Calculated properties

TaCo2Ni in P4/mmm, (111) surface by learned potential, on a structure that it relaxed and DFT didn't => adsorption energy of N by a learned potential, which relaxed the structure -0.63 eV
B2 Co2 Dy1(001) surface in I4/mmm by learned potential, on a structure that it relaxed and DFT didn't => adsorption energy of N by a learned potential, which relaxed the structure -1.49 eV
MoPt2-type WPt2(101) surface by learned potential, on a structure that it relaxed and DFT didn't => adsorption energy of N by a learned potential, which relaxed the structure -0.08 eV, adsorption energy of O by a learned potential, which relaxed the structure -0.52 eV, adsorption energy of N less that of O by a learned potential, which relaxed the structure 0.44 eV
Cu1 Er2 P2(0001) surface in P6_3/mmc by PET-MAD, on a structure that it relaxed and DFT didn't => adsorption energy of N by a learned potential, which relaxed the structure -2.80 eV